Simulation summary

When trigonal lithium yttrium arsenide Li3YAs2 [P-3m1] is calculated with DFT-HSE06, the atomic volume is 17.3 Å³ per atom.
When BaSrCa2Te8 [P422] is calculated with AM05 (remark: doubtful: it includes the strain energy of another functional's geometry), the BaCaTe4–SrCaTe4 mixing energy (P4/nbm endmembers as reference) is 1.765 meV per atom.